Compound, Space group, System, Method, Remark, Result, measured
tetragonal Ti₅CN₄, I4/mmm, "(1 1 0) facet, slab thickness = 8.4 Å", r2SCAN+rVV10, -, surface energy 1.8 J/m², -
monoclinic ordered ZrMo₀.₇₅W₀.₂₅Si, C2/m, -, PET-MAD-S 1.6 (machine-learned potential), -, bulk modulus 160 GPa, -
orthorhombic ordered Mg₀.₅Zn₀.₅O, C222, -, optB86b-vdW, -, calculated widest gap near the Fermi level 2.064 eV; calculated gap between filled and empty levels 2.064 eV, "Mg0.5Zn0.5O (alloy): band gap = 4.5 eV (film, metastable solid solution)"
PdPtIn2, P4/mmm, -, DFT (r2SCAN), -, volume 18 Å³ per atom, -
orthorhombic Cu₂In₃TlCl₄Br₄, Amm2, -, DFT (PBEsol), -, density 5.397 g/cm³; mean distance to the nearest neighbour 2.645 Å; lattice constant a 6.626 Å; lattice constant b 6.623 Å; lattice constant c 15.95 Å; mean distance from Tl to its 9 nearest neighbours 3.276 Å, -
hexagonal FeNi₃, P6₃/mmc, "(0001) facet, slab thickness = 8.0 Å", EAM (force field), -, surface energy 1.6 J/m², -
ZrCu₂S₃, -, "neutral Cu-on-S antisite defect (CuS) (next to 3 Cu and 1 Zr) in a sheet, simulation box of 36 atoms", DFT (r2SCAN), -, net spin moment of the cell 1 μB; largest spin moment on one atom 0.200 μB, -
orthorhombic ordered In₀.₄Ga₀.₆As₀.₂Sb₀.₈, Imm2, "(1 0 0) facet, slab thickness = 6.6 Å", hybrid DFT (HSE06), doubtful: it includes the strain energy of another functional's geometry, surface energy 0.5 J/m², -
cubic AuPd₇, Fm3̄m, "substitutional Cu impurity at the Pd site (CuPd) (next to 2 Au and 10 Pd), 1 of 28 replaced", rev-vdW-DF2, -, density of states within about 0.4 eV of the Fermi level 1.477 states/eV per atom, -
tetragonal Co₄Fe₃Si, I4/mmm, "neutral vacant Si site (VSi), 32-atom cell, chemical potentials of the pure elements", DFT (r2SCAN), doubtful, formation energy 3.1 eV, -
monoclinic Mo₃W₄, C2/m, -, MACE-MPA-0 (machine-learned potential), -, lowest optical phonon at the zone centre (negative if imaginary) 143.8 cm⁻¹, -
trigonal AlGa₅N₅As, P3m1, "substitutional Cd impurity at the Ga site (CdGa) (site 1 of 5), 1 of 20 replaced", DFT (PBEsol), -, calculated gap between filled and empty levels 0.000 eV, -
tetragonal Pd₂Co, I4/mmm, "(0 0 1) facet, slab thickness = 22.2 Å", SOGGA, -, density of states within about 0.2 eV of the Fermi level 1.068 states/eV per atom; spin polarisation near the Fermi level -67.52 %; largest spin moment on one atom 2.075 μB, -
monoclinic GaY₄AsS₂, P2/m, "neutral vacant As site (VAs), simulation box of 32 atoms", DFT (r2SCAN), -, mean outward shift of the defect site's first shell of neighbours 0.024 Å; largest shift of a host atom 0.050 Å, -
NaCuMnSe2, Cm, "As substituting for Se (next to 1 Cu and 3 Mn), 1 in 12", DFT (PBEsol), doubtful: it relaxed to a cell whose proportions differ from the given one's by over 8%, net spin moment of the cell 0.607 μB; largest spin moment on one atom 3.876 μB, -
tetragonal MgTe, P4₂/mnm, "(1 0 0) facet, slab thickness = 7.8 Å", HSEsol, -, electron affinity 3.0 eV, -
rhombohedral Cu₂NiPd, R3̄m, "(101̄0) facet, slab thickness = 4.5 Å", DFT (r2SCAN), -, density of states within about 0.2 eV of the Fermi level 0.652 states/eV per atom; spin polarisation near the Fermi level -44.80 %; largest spin moment on one atom 0.911 μB, -
tetragonal Pd₂Y₃, P4/mbm, "(1 0 0) facet, slab thickness = 7.7 Å", HISS, -, density of states within about 0.2 eV of the Fermi level 0.880 states/eV per atom, -
tetragonal Pt₃TaCa₂Ge₄, P4̄m2, "neutral vacant Pt site (VPt) (8-fold site), simulation box of 30 atoms", r2SCAN-L, -, density of states within about 0.4 eV of the Fermi level 0.441 states/eV per atom, -
tetragonal HgAg₂Br₄, I4̄2m, "substitutional Cl impurity at the Br site (ClBr), 1 of 20 replaced", GW (G0W0@r2SCAN), -, calculated widest gap near the Fermi level 2.829 eV; calculated gap between filled and empty levels 2.829 eV, -
KScRu2O6, Imm2, "(100) surface, 5.6 Å film", DFT (PBEsol), doubtful, ionization potential 3.7 eV, -
hexagonal SnTi₂, P6₃/mmc, "substitutional Y impurity at the Sn site (YSn), 1 of 12 replaced", SOGGA11, "doubtful: the average over energy may be far from the value at the Fermi level itself, and can even change the other way", density of states within about 0.4 eV of the Fermi level 1.027 states/eV per atom, -
tetragonal AlCu₂Ta, P4mm, "(1 1 0) facet, slab thickness = 6.0 Å", hybrid DFT (HSE06), -, calculated band gap 0.0 eV, -
monoclinic Ag₃RbK₂O₆, P2/m, -, DFT (r2SCAN), -, volume 16 Å³ per atom, -